Calculated properties

[transition-state theory with Eckart tunneling on PBE0-D3(BJ)//ωB97X-D3(BJ)] gas-phase reaction Si(CH3)3(N(CH3)2) + SiF(OSiH3)3 → SiF(CH3)3 + Si(OSiH3)3(N(CH3)2), second reactant: a molecular model of a fluoride; surface modeled: silica (remark: not checked against measurements): log₁₀[k∞(100 °C)/(cm³ molec⁻¹ s⁻¹)] = -29.9, log₁₀[k∞(200 °C)/(cm³ molec⁻¹ s⁻¹)] = -27.4, log₁₀[k∞(300 °C)/(cm³ molec⁻¹ s⁻¹)] = -25.7, log₁₀[k∞(400 °C)/(cm³ molec⁻¹ s⁻¹)] = -24.4
[scalar-relativistic r2SCAN] isolated neutral Kr–Pb atom pair, sign convention: + for a positive Pb end, state: lowest found: dipole moment at a separation of 0.8 Å = -4.07 D, dipole moment at a separation of 0.9 Å = -3.64 D, dipole moment at a separation of 1 Å = -3.55 D, dipole moment at a separation of 1.1 Å = -3.69 D, dipole moment at a separation of 1.2 Å = -3.97 D, dipole moment at a separation of 1.3 Å = -4.29 D
[harmonic transition-state theory on RPBE//rev-vdW-DF2] cyclo[C(C)CCHCHCH]* → CCHCHCHCC* on Ir(111): log10 of the forward rate coefficient in s⁻¹ at 200 °C = 5.7, log10 of the forward rate coefficient in s⁻¹ at 300 °C = 7.2, log10 of the forward rate coefficient in s⁻¹ at 400 °C = 8.2, log10 of the reverse rate coefficient in s⁻¹ at 300 °C = 2.2
[r2SCAN+rVV10] β-Si3N4 (0001) surface with NH2 and NH densities of 6.0 and 6.0 nm⁻², respectively, reaction N-H* + AlMe2Cl → N-AlMeCl* + CH4 (first ligand exchange), surface cell area 1.50 nm²: TS distance between the H and C atoms that become bonded = 1.43 Å, TS distance between the Al and N atoms that become bonded = 1.87 Å, TS bond length of the N–H bond that is cleaved = 1.36 Å, TS bond length of the Al–C bond that is cleaved = 2.15 Å, lower bound on the TS imaginary frequency = 1385 cm-1
[CCSD(T) with measured sublimation enthalpies] the reaction RuOF4(g) + 2 CH3CH2OH(g) → Ru(s) + 2 CH3CHO(g) + 1/2 O2(g) + 4 HF(g): ΔH(298 K) of reaction = -2.47 eV
[PBE0-D3(BJ)//ωB97X-D3(BJ)] gaseous Co(O2CH), name: (formato)cobalt (remark: not checked against measurements): vertical ionization energy = 7.75 eV, ionization energy (adiabatic) = 7.53 eV, electron affinity (vertical) = 1.02 eV, adiabatic electron affinity (AEA) for forming the rearranged anion = 1.32 eV, vertical detachment energy of the isomerized anion = 1.86 eV
[r2SCAN ΔSCF on r2SCAN+rVV10 geometries] (101)-oriented α-cristobalite SiO2 with a single-silanol surface concentration of 4.9 × 10¹⁴ cm⁻², C atom (in C8H11O2Si; bonded to H and 2 C; one of 5 alike) of the adsorbed product of the step O-H* + SiPh(OMe)3 → O-SiPh(OMe)2* + MeOH, adsorbate coverage of 0.61 per nm² (remark: not checked against measurements; the product may have lower forms): core-level C 1s binding-energy shift (relative to C bonded to H and 2 C in gaseous SiPh(OMe)3, 1.39 and 1.40 Å from its heavy neighbours) = 0.34 eV, initial-state part of the C 1s shift (relative to C bonded to H and 2 C in gaseous SiPh(OMe)3, 1.39 and 1.40 Å from its heavy neighbours) = 0.74 eV, final-state (screening) part of the C 1s shift (relative to C bonded to H and 2 C in gaseous SiPh(OMe)3, 1.39 and 1.40 Å from its heavy neighbours) = -0.40 eV
[transition-state theory on RPBE//r2SCAN+rVV10] adsorbate-free W(110), reaction W(CO)6 → W(CO)5* + CO* (dissociative adsorption), surface cell area 1.13 nm² (remark: r2SCAN+rVV10 missed its lab check on barriers; a barrierless path may exist; a higher saddle may lie on the way; a lower path may exist; the saddle covers only a later part of the step): log10 of the rate coefficient in s⁻¹ for crossing the barrier from the path's starting point at 100 °C = 9.3, log10 of the rate coefficient in s⁻¹ for crossing the barrier from the path's starting point at 200 °C = 10.1, log10 of the rate coefficient in s⁻¹ for crossing the barrier from the path's starting point at 300 °C = 10.5, log10 of the rate coefficient in s⁻¹ for crossing the barrier from the path's starting point at 400 °C = 10.9
[r2SCAN+rVV10//rev-vdW-DF2] reaction Al(N(CH3)2)2(Me-amd)* → Al(N(CH3)2)2* + Me-amd* on Al-terminated RuAl(100), Me-amd: N,N'-dimethylacetamidinate (remark: the same calculation in rev-vdW-DF2 missed its lab check; the saddle is mainly another motion than the bond's breaking): reaction barrier measured from the adsorbed reactant = 0.91 eV, ETS − E(gas-phase reactant) = -2.11 eV
[HSE06 on r2SCAN geometries] amorphous InGaZnO4 cooled from the melt at 3 K/ps, Ga atom (bonded to 4 O at 1.83 to 1.87 Å), defect-free, melt-quenched sample 2 (remark: such values missed their lab check; a learned potential made the glass): NQCC C_Q for Ga-71 = 10.1 MHz
[r2SCAN+rVV10] freestanding (001)-oriented HfO2 thin film 6 cation layers thick, cut from the ferroelectric orthorhombic Pca2_1 phase, polar c axis, +3% in-plane biaxial strain, unpassivated, face labels refer to the polarization before relaxation (remark: not checked against measurements; the film left that phase as it relaxed, and what it became depends on the search): mean cation Bader charge QB in cation layer 1 from the positively polarised surface = 2.57 e, mean cation Bader charge QB in cation layer 2 from the positively polarised surface = 2.64 e, mean cation Bader charge QB in cation layer 3 from the positively polarised surface = 2.65 e, mean cation Bader charge QB in cation layer 4 from the positively polarised surface = 2.65 e, mean cation Bader charge QB in cation layer 5 from the positively polarised surface = 2.64 e, mean cation Bader charge QB in cation layer 6 from the positively polarised surface = 2.57 e
[r2SCAN+rVV10] Ti2/4H-SiC(0001):H (one H on each top-layer Si), putative ground state, reactive adsorption included (remark: this method missed its lab check; it reacts with the surface, and a lower structure may well be missing): energy released per atom when isolated adatoms aggregate into the cluster (positive if exothermic) = 1.71 eV, excess energy per atom relative to the bulk metal = 1.86 eV, binding energy per atom relative to free atoms (positive = bound) = 3.02 eV
[RPBE] P diffusion along the Σ9 (221)[1-10] symmetric tilt grain boundary in fcc Cu (remark: the same calculation in r2SCAN missed its lab check): Q along [1-10] (formation + migration) = 0.69 eV, Q along [11-4] (formation + migration) = 1.20 eV, activation energy in the easiest direction minus the bulk value = -0.60 eV, activation energy in the easiest direction minus the bulk value, plus the segregation energy = -1.11 eV
[r2SCAN on r2SCAN+rVV10 geometries] La2O3(0001) (hexagonal, hydroxylated, 10.0 OH/nm²), O atom (in CH3O3S; bonded to S; accepting an H bond from O) of the adsorbed product of the step OH* + MeSO3H → O3SMe* + H2O, adsorbate coverage of 0.83 per nm² (remark: one of several forms of this termination; the surface is metastable, as it has a lower form; the product may have lower forms; a little less sure, as it converged slowly): net Bader charge of the core-ionized oxygen atom, core-hole charge included = -0.76 e, Bader electrons gained by the adsorbate upon core-hole creation (overestimates the charge transfer) = 0.12
[HSE06 (partly with r2SCAN force constants) + T-matrix and Boltzmann transport] zinc-blende boron phosphide (F-43m, no. 216), substitutional As on the B site, charge state +1, 1 unpaired electron, free-carrier scattering neglected, defect concentration 1 × 10²⁰ cm⁻³ (remark: the same calculation in r2SCAN missed its lab check on dopants that give free carriers; leaves out scattering by the defect's spin or reorientation; from a small supercell, whose images affect the defect strongly): κL (300 K, boundary MFP 20 nm) = 27.1 W/m·K, κL (300 K, boundary MFP 100 nm) = 58.2 W/m·K, κL (300 K, boundary MFP 1000 nm) = 92.3 W/m·K
[LAK on r2SCAN geometries] amorphous indium-gallium oxide (3:1 In:Ga), metal with a share of the trapped electrons at interstitial H (charge -1; with two electrons trapped on metals) (remark: such values missed their lab check, which had only other elements; a learned potential made the glass; most sites may ionize in a larger cell; some sites aren't minima in HSE06; some sites include a lasting rearrangement of the glass; most sites are probably less stable than at charge +1): 7-site mean of the magnitude of C_Q = eQV_zz/h for In-115 bound to 5 O = 198 MHz
[transition-state theory on r2SCAN+rVV10] Si(110), with one H on each top Si atom, etch step H2O2(g) → H2O (near the surface, with no covalent bond to it) + O (on the site's own Si and its neighbour Si), with the surface's Si-Si (the named bond) parted (the first reaction of H2O2 near the Si-Si chain bond of (*Si)(*SiH)SiF2; once the site has reacted with 1 HF), 1.25 nm² cell (remark: this method missed its lab check on barriers; another bond may react more easily): base-10 logarithm of the reaction rate in s⁻¹ per unoccupied site, starting from the gaseous reactant at 1 Torr and 25 °C = 2.5, base-10 logarithm of the reaction rate in s⁻¹ per unoccupied site, starting from the gaseous reactant at 1 Torr and 250 °C = 2.2, base-10 logarithm of the reaction rate in s⁻¹ per unoccupied site, starting from the gaseous reactant at 1 Torr and 600 °C = 2.2, log10 of the rate constant in s⁻¹ for reaction from the adsorbed state at 25 °C = 7.5, log10 of the rate constant in s⁻¹ for reaction from the adsorbed state at 250 °C = 9.2, log10 of the rate constant in s⁻¹ for reaction from the adsorbed state at 600 °C = 10.1
[r²SCAN] tetragonal dimolybdenum nitride (remark: not checked against measurements; the lattice has imaginary phonons at 295 K in one or more functionals): specific Sharvin conductance, (001) plane = 0.854 ×10¹⁵ S/m², specific Sharvin conductance, (100) plane = 0.932 ×10¹⁵ S/m², specific Sharvin conductance, (110) plane = 0.925 ×10¹⁵ S/m², specific Sharvin conductance, (101) plane = 0.924 ×10¹⁵ S/m², specific Sharvin conductance, (111) plane = 0.928 ×10¹⁵ S/m², mean ballistic G/A, averaged over all planes = 0.918 ×10¹⁵ S/m²
[HSE] a C dangling bond (backed by three Si) with added H near the interface of SiO2 on 4H-SiC(11-20), 0.9 Å into the 4H-SiC from interface 2 (remark: one site in one model; shallow levels aren't counted; a lower structure may be missing): stable charge state q for all Fermi levels in the 4H-SiC gap = 0.00 e
[detailed balance with unit sticking on RPBE//rev-vdW-DF2] CoI2 adsorbed on Co/Si-terminated CoSi(100) (remark: the same calculation in rev-vdW-DF2 missed its lab check on binding energies): log10 of the rate constant for desorption in s⁻¹ at 200 °C = -12.8, log10 of the rate constant for desorption in s⁻¹ at 300 °C = -7.4, log10 of the rate constant for desorption in s⁻¹ at 400 °C = -3.7
[RPBE on rescaled r2SCAN geometries (VASP)] aluminum (Fm-3m, no. 225), niobium replacing aluminum at the intrinsic stacking fault on the (111) plane, vs. its position in the bulk host (remark: not checked against measurements; the reference site may not be converged): E_site at d = 1.2 Å from the fault center (hexagonal layer) = -0.059 eV, site energy at 3.5 Å from the fault center (cubic stacking) = 0.035 eV
[RPBE ΔSCF on r2SCAN+rVV10 geometries] adsorbate-free Mo(110), C atom (bonded to 3 H and Pt) of intact adsorbed Pt(MeCp)Me3, adsorbate coverage of 0.89 per nm² (remark: not checked against measurements; partly dissociated, with a bond stretched by over 18%): C 1s core-level shift (CLS) referenced to C bonded to 3 H and Pt in a free MeCpPtMe3 molecule, with the adsorbate-free substrate's work function added = -1.39 eV
[scalar-relativistic CCSD(T)] isolated neutral He–Kr atom pair, most stable electronic state found, E = 0 for the dissociated atoms (remark: the same calculation in r2SCAN missed its lab check on noble gases' repulsion below 80 eV): interaction energy at a separation of 0.07 Å = 8677.5 eV, interaction energy at a separation of 0.1 Å = 5087.1 eV, interaction energy at a separation of 0.125 Å = 3542.1 eV, interaction energy at a separation of 0.15 Å = 2573.0 eV, interaction energy at a separation of 0.2 Å = 1476.6 eV, interaction energy at a separation of 0.25 Å = 927.5 eV
[transition-state theory on optB88-vdW//r2SCAN+rVV10] amorphous Al2O3 surface bearing 7.2 OH groups per nm², reaction C6H5FN* + H* → FC6H4NH2 at a full inhibitor layer of FC6H4NH2 (bound by FC6H4NH2 + OH* → C6H5NF* + H2O; 3.6 per nm²), 1.11 nm² surface unit cell (remark: r2SCAN+rVV10 missed its lab check on layers' densities and losses; one patch of a glass that a learned potential made; the slab has a lower form): Arrhenius activation energy of the forward reaction at 250 °C = 0.72 eV, log10(kf/s⁻¹) at 250 °C = 5.9, log10 of the reverse rate constant in s⁻¹ at 250 °C = 8.1, Arrhenius desorption energy E_des of the gaseous product, T = 250 °C = 1.17 eV, log10 of the desorption rate constant of the gaseous product in s⁻¹ at 250 °C = 7.1
[LAK ΔSCF on r2SCAN geometries] TaN(001)–amorphous HfO2–TaN(001) junction with O added at an areal density of 4.8 nm⁻², O atom (bonded to 4 Hf at 2.14 to 2.33 Å; 4.2 Å into the amorphous HfO2 from the electrode's outer plane) in a stack (remark: atoms' shifts narrowly missed their lab check; one small model of the interface; the stack has a lower, rebuilt form; the shift's zero is unsure by a few tenths of an eV): ΔBE(O 1s) vs. the mean in amorphous HfO2 at 3–5.5 Å from the metal = 0.14 eV
[B3LYP-D4/C-PCM] seventh transition state in the aqueous cleavage of the Si-N bond of Si(NH2)2F-NHSiH3 (a cluster model of silicon nitride) by H2O2 (keeping its O-O bond), 3 further explicit waters, etchant at 1 mol/L, associative path; at this point: H transfer: length of the Si–N bond to the leaving group = 1.967 Å, magnitude of the imaginary wavenumber = 808 cm-1
[GGA-PBEsol] beta-brass (CuZn), r²SCAN geometry: specific Sharvin conductance, (001) plane = 1.05 ×10¹⁵ S/m², specific Sharvin conductance, (110) plane = 1.03 ×10¹⁵ S/m², specific Sharvin conductance, (111) plane = 1.10 ×10¹⁵ S/m²
[DD-RSH-CAM] calcium fluoride (Fm-3m, no. 225), substitutional As on the Ca site (remark: the host's gap may be too wide): (+3/+1) level relative to the valence band maximum = 5.82 eV, (+3/+1) level's depth below the conduction band minimum = 7.52 eV, (-1/-2) level relative to the valence band maximum = 9.94 eV, (-1/-2) level's depth below the conduction band minimum = 3.40 eV, (-2/-3) level relative to the valence band maximum = 10.34 eV, (-2/-3) level's depth below the conduction band minimum = 3.01 eV
[PBE0-D3(BJ)//ωB97X-D3(BJ)] gas-phase dissociative ionization e⁻ + ZnHEt → ZnEt + H⁺ + 2 e⁻ (remark: not checked against measurements): minimum energy thermochemically required for the reaction at 0 K = 16.79 eV
[optB88-vdW//rev-vdW-DF2] Ni2Al3 (P-3m1, no. 164), (10-12) surface, outer planes as cut: AlNi/Al/AlNi/AlNi at depths of 0.0/0.7/1.5/2.0 Å, axes: 4.0 × 4.0 × 4.9 Å (remark: not checked against measurements): γ_surf = 2.20 J/m^2
[ωB97M-V/C-PCM//B3LYP-D4 with no outer waters] aqueous-phase reaction of [Cu(H3SiO4)(H2O)5]⁺ with H3SiO4⁻ giving [Cu(H3SiO4)2(H2O)4] + H2O, ligand, in any protonation state: silicate (remark: the same calculation in ωB97M-V/SMD missed its lab check): log K for binding at 25 °C = 13.1
[r2SCAN-D4//PBE0-D3(BJ)] gas-phase reaction TaEt5 + HF → TaEt4F + C2H6 (remark: not checked against measurements; the reactants first form a complex; the barrier from the reactants' complex may be much higher): one-step barrier height in enthalpy at 298 K with respect to the free reactants = -19.7 kJ mol⁻¹